An O atom (bonded to 3 Ga; 2.94 Å from the defect) at an O vacancy holding one H (charge +1; as H on metal; the missing O was bonded to 3 Ga; nearest metals Ga at 1.7 Å, Ga at 1.9 Å, Ga at 2.1 Å, Ga at 3.3 Å and Ga at 3.4 Å) in glassy Ga2O3 was studied in HSE06 on r2SCAN geometries (remark: such values missed their lab check; a learned potential made the glass), where its electric quadrupole coupling constant C_Q of the O-17 nucleus equals 5.01 MHz.

Within r2SCAN on HSE06 geometries, C on the B site in h-boron nitride (at the measured lattice, charge 0, spin 1/2, about C3v symmetry, nucleus: B with 3 N at 1.44 Å, 4.34 Å from the atom with the most spin, mean of 3 alike) is found to have a ¹¹B nuclear quadrupole coupling eQV_zz/h of 3.70 MHz and a N↑ − N↓ in the atom's Voronoi cell of 0.007 electrons.

The reaction Ru(chd)(CO)3 → Ru(chd)(CO)2* + CO (Ru(chd)(CO)3 = tricarbonyl(1,3-cyclohexadiene)ruthenium) on H/Si(100)-(2×1) at one H per dimer atom (supercell area 1.18 nm², p_gas = 10 Pa) was studied in transition-state theory on HSE06-D3(BJ)//r2SCAN+rVV10 (remark: r2SCAN+rVV10 missed its lab check on sticking probabilities), where its E_a(from adsorbed state, 250 °C) in the Arrhenius rate law equals 1.50 eV, its base-10 logarithm of the unimolecular rate constant from the adsorbed state in s⁻¹ at 250 °C equals -0.8, its log10 of the back-reaction rate constant in s⁻¹ at 250 °C equals 3.2 and its log10 of the reactive sticking probability at 250 °C equals -13.8.

dissociative ionization of gas-phase CClBr by electron impact to give CCl⁺ + Br + 2e⁻ was studied in r2SCAN-D4//ωB97X-D3(BJ), where its thermochemical onset at 0 K equals 11.81 eV.

Within ωB97X-D3(BJ), the gas-phase transition state leading from Al(CH3)3 and cyclic OSiH2OSiH2OSiH2OSiH2 to Al(OSiH2OSiH2OSiH2OSiH2CH3)(CH3)2 (singlet path; second reactant: a molecular model of a siloxane ring of four Si; surface modeled: silica) is found to have a magnitude of ν_imag of 164 cm^-1, an internuclear distance R(Al–Si) of the additional bond between the two reactant fragments of 2.81 Å, a Mayer bond order (MBO) of the additional Al–Si bond linking the reactants of 0.13 and a Hirshfeld fragment charge (first reactant) of 0.11 e.

NiSi (MnP-type), (101) twin boundary, Sb on Si site (X_Si substitutional at the GB, distance to GB plane 2.6 Å, one X atom per 1.01 nm²) was studied in r2SCAN meta-GGA (remark: not checked against measurements), where its E_seg relative to a substitutional site in bulk NiSi (negative if bound) equals 0.03 eV.

Within DFT-LDA, wurtzite-type GaN with scandium substituted on 8.33% of the cation sites ((0001) film, ε_xx = ε_yy = +3%, single SQS cell (Ga44Sc4N48)) (remark: not checked against measurements) is found to have an open-circuit LA velocity along c, v_L^D of 7.41 km s⁻¹.

The reaction BuSH → SBu* + H* (by S-H scission, opening one of the surface's Si-O bonds; BuSH = butanethiol) on amorphous SiO2 after drying, with exposed, strained Si and a free OH coverage of 1.4 per nm² (supercell area 1.45 nm², p_gas = 10 Pa) was studied in transition-state theory on r2SCAN+rVV10 (remark: this method missed its lab check on sticking probabilities; one patch of a glass that a learned potential made; the slab has a lower form), where its E_a(from adsorbed state, 250 °C) in the Arrhenius rate law equals 0.42 eV, its log10(A / s⁻¹) for the reaction from the adsorbed state at 250 °C equals 12.9, its base-10 logarithm of the unimolecular rate constant from the adsorbed state in s⁻¹ at 250 °C equals 8.8, its log10 of the back-reaction rate constant in s⁻¹ at 250 °C equals 1.6 and its log10(r_fwd / s⁻¹) per site at 250 °C, reverse reaction neglected equals 4.3.

Within PBE0-D3(BJ)//ωB97X-D3(BJ), the bimolecular gas-phase exchange NbF5 + Al(C2H5)3 → Nb(C2H5)F4 + Al(C2H5)2F (remark: not checked against measurements) is found to have a ΔH_r(T = 298 K) of -51.8 kJ/mol.

Within a mean-field microkinetic model on r2SCAN+rVV10//rev-vdW-DF2 (worse than guessing on published processes), thermal ALD of rhodium on Rh(111) with RhH(PF3)4 as the precursor and 1,3-cyclohexadiene as the co-reactant (doses: 10 Pa for 2 s then 100 Pa for 10 s, with 5 s purges, chd: 1,3-cyclohexadiene) (remark: this model missed its lab check; the slab's lower magnetic state isn't used; self-limited growth, with solid Rh2P favoured; the precursor alone deposits more if its residues can form a compound; growth that counts as self-limited may still rise with the dose) is found to have a net per-cycle Rh growth at 200 °C of 7.6 atoms/nm².

polar orthorhombic (Pca21) ZrO2 with Gd on 12.5% of the cation sites and compensating vacancies on 3.12% of the O sites ((111) film at 0% biaxial strain, one quasi-random Zr28Gd4O62 cell, single domain, axis 1 the long one and 3 along the polarization as counted from fluorite) was studied in r2SCAN+rVV10 (remark: not checked against measurements; a more distorted form of the stress-free polar phase is lower; functionals disagree widely), where its e33 piezoelectric coefficient equals -0.98 C/m2.

the gas-phase dissociative electron attachment e⁻ + Pd(allyl)(NH2) → Pd(NH2) + allyl⁻ was studied in r2SCAN-D4//ωB97X-D3(BJ) (remark: not checked against measurements), where its thermochemical onset at 0 K equals 2.51 eV.